{"compound": "AgCd2AlS4", "space_group": "Aem2", "method": "DFT-PBEsol", "remark": "doubtful", "hole mass (harmonic mean over directions) [m_e]": 0.781}
{"compound": "K2LiScBr6", "space_group": "I4/m", "method": "DFT-r2SCAN", "remark": "doubtful", "hole mass (harmonic mean over directions) [m_e]": 1.673}
{"compound": "CaPbAg4Ge2S8", "space_group": "P222", "method": "DFT-PBEsol", "remark": "doubtful: the gap is so narrow that the bands may be inverted", "hole mass (harmonic mean over directions) [m_e]": 0.346}
{"compound": "Cu4Zn2SiGeS8", "space_group": "Amm2", "method": "DFT-r2SCAN", "hole mass (harmonic mean over directions) [m_e]": 0.506}